crystal & space group & system & theory & remark & result \\
\hline
Fe$_5$Sn (10-10) surface & #164 & 14.2 Å film & DFT (PBEsol) & - & density of states within about 0.2 eV of the Fermi energy 0.831 states/eV per atom; near-E$_F$ spin polarization -31.95 %; maximum site-projected spin moment 2.533 μ_B \\
Mg$_2$MnSe$_3$ & #8 & neutral Mn-site vacancy (VMn), 30-atom cell, from the pure elements & r2SCAN meta-GGA & not the ground state; doubtful: two programs disagree under PBEsol & defect formation enthalpy ΔH$_f$ 4.00 eV \\
WRu$_6$Al$_5$ (010) surface & #65 & 19.0 Å film & DFT (PBEsol) & - & density of states within about 0.2 eV of the Fermi energy 0.618 states/eV per atom \\
RhPd$_2$Cu$_5$ (100) surface & #139 & 5.7 Å film & PET-MAD-S 1.6 (machine-learned potential) & - & surface formation energy 1.80 J/m2 \\
Mn$_3$Co$_5$Ni$_2$ & #123 & - & DFT (PBEsol) & not the ground state & volume per atom 10.3 Å³ per atom \\
In$_2$Al & #70 & - & DFT (PBEsol) & - & volume per atom 23.0 Å³ per atom \\
antiperovskite Ni$_3$ZnC & - & Zn-site Li (LiZn), 1 in 8 & DFT-LDA & doubtful: it includes the strain energy of another functional's geometry & substitutional energy -0.30 eV \\
MoRhCo$_2$ (11-20) surface & #156 & 4.0 Å film & HSE06 hybrid DFT & - & calculated E$_{gap}$ 0.00 eV \\
NbGe & - & (001) slab, about 10 Å thick, with Ti for the outermost Nb & HSE12s & - & work function 4.00 eV \\
In$_2$AlP$_3$ & #4 & neutral In-site vacancy (VIn) (site 1 of 2), 24-atom cell & DFT (PBEsol) & - & average displacement of first-nearest-neighbor atoms away from the defect site -0.179 Å; maximum change in position of a host atom 0.302 Å \\
ordered Ge$_{0.9375}$Si$_{0.0625}$ & #42 & Ge-site Al (AlGe) (site 4 of 5), 1 in 30 & DFT (PBEsol) & - & substitutional energy 0.35 eV \\
Ti2Ge & P-62m & (10-10) surface, 11.9 Å film & DFT (PBEsol) & - & work function 4.02 eV \\
RaAg2SnSe4 & I222 & neutral Se-on-Sn antisite, 32-atom cell & HSE06 hybrid DFT & - & calculated width of the largest electronic gap close to E$_F$ 1.163 eV; calculated energy gap between occupied and unoccupied states 1.163 eV \\
CaPt$_2$GeSi (100) surface & #129 & 8.5 Å film & rev-vdW-DF2 & - & calculated E$_{gap}$ 0.00 eV \\
In$_{10}$AlGaP$_{12}$ & #8 & - & PET-OMat-S (machine-learned potential) & - & ΔE$_f$ -0.27 eV atom⁻¹ \\
Ta$_2$VRh & #131 & Ta-site W (W$_\text{Ta}$), 1 in 16 & r2SCAN meta-GGA & - & unit cell dimension a 5.062 Å; cell parameter along the c axis 4.948 Å; average nearest-neighbor distance at the 14-coordinate dopant site 2.905 Å; relative change in mean atomic volume -0.402 % \\
Y$_4$Bi$_2$AsTe & #10 & - & r2SCAN meta-GGA & - & unit cell dimension a 7.536 Å; cell parameter along the b axis 4.346 Å; cell parameter along the c axis 7.555 Å; theoretical density 6.942 g/cm^3; mean distance to the closest neighbouring atom 3.026 Å; mean Y–neighbor distance (6 nearest neighbors) 3.081 Å \\
ScHfIr$_2$ & #123 & Sc-site Ti (TiSc), 1 in 8 & r2SCAN meta-GGA & - & density of states within about 0.4 eV of the Fermi energy 0.569 states/eV per atom \\
V$_2$Ir$_3$Zn & #123 & - & r2SCAN meta-GGA & - & density of states within about 0.4 eV of the Fermi energy 0.807 states/eV per atom \\
Ag$_2$AlF$_5$ & - & (010) slab, about 14 Å thick (on the ordered crystal's own axes), with Br for the outermost F & HSE06 hybrid DFT & - & calculated minimum direct band gap 1.821 eV \\
MgTi2Ir2 & P4/mbm & - & r2SCAN meta-GGA & - & ΔE$_f$ -0.75 eV atom⁻¹ \\
Al2SeSTe & Cc & - & r2SCAN meta-GGA & doubtful: two programs disagree under PBEsol & volume per atom 27.2 Å³ per atom \\
Sn$_5$Ge$_2$Si$_5$ & #6 & Sn-site Ga (GaSn) (next to 1 Ge and 3 Sn), 1 in 10 & BEEF-vdW & - & density of states within about 0.4 eV of the Fermi energy 0.124 states/eV per atom \\
α-iron disilicide & - & Si-site Bi (BiSi), 1 in 16 & AM05 & doubtful: it includes the strain energy of another functional's geometry & substitutional energy 3.88 eV \\
TiGeO$_4$ & #88 & - & DFT-LDA & doubtful: it includes the strain energy of another functional's geometry & ΔE$_f$ -2.61 eV atom⁻¹ \\
LaPdCuSn$_2$ (010) surface & #11 & 11.1 Å film & DFT (PBEsol) & - & density of states within about 0.2 eV of the Fermi energy 0.567 states/eV per atom \\
InGa$_4$P$_2$Sb$_3$ (11-20) surface & #160 & 4.2 Å film & r2SCAN meta-GGA & - & electron affinity χ 3.72 eV \\
Zr$_3$VIn$_2$C$_2$ & #156 & - & DFT (PBEsol) & - & lowest optical phonon frequency at Γ (imaginary shown as negative) 65.55 cm^-1 \\
La$_3$W$_2$N$_6$ (101) surface & #139 & 11.7 Å film & rev-vdW-DF2 & doubtful: it includes the strain energy of another functional's geometry & surface formation energy 1.51 J/m2 \\
Mg2PdAu4Zn & P4/mmm & - & r2SCAN+SOC & - & density of states within about 0.4 eV of the Fermi energy 0.291 states/eV per atom \\
PdNiSb & #216 & - & DFT-LDA & - & density of states within about 0.2 eV of the Fermi energy 0.646 states/eV per atom; average Fermi velocity 6.643 10⁵ m/s \\
BeCd$_2$SeTe$_2$ (010) surface & #44 & 8.5 Å film & HSE06 hybrid DFT & - & calculated minimum direct band gap 2.020 eV \\